Simulation summary

Cr3Te2S2 (C2/m) by r²SCAN → ρλ along the worst axis 79.6 ×10⁻¹⁶ Ω m², spin polarization of the current 100 %
Co2Ni4Pt3 (C2/m) by r²SCAN → ρλ along the worst axis 11.0 ×10⁻¹⁶ Ω m², spin polarization of the current 39 %
Ca2Ru3RhSi4 (No. 115) by r²SCAN → ρλ along the worst axis 24.0 ×10⁻¹⁶ Ω m²
Y2Ru5AlSi2 (P4/mbm) by r²SCAN → ρλ along the worst axis 29.2 ×10⁻¹⁶ Ω m²
Mg2NiGe2 (No. 12) by r²SCAN → ρλ along the worst axis 25.2 ×10⁻¹⁶ Ω m²
Mn8Co2C (No. 47) by r²SCAN → ρλ along the worst axis 76.1 ×10⁻¹⁶ Ω m²
Sc2PtP (No. 38) by r²SCAN → ρλ along the worst axis 31.1 ×10⁻¹⁶ Ω m²
Hf5Ru4In (P4/mmm) by r²SCAN → ρλ along the worst axis 28.8 ×10⁻¹⁶ Ω m²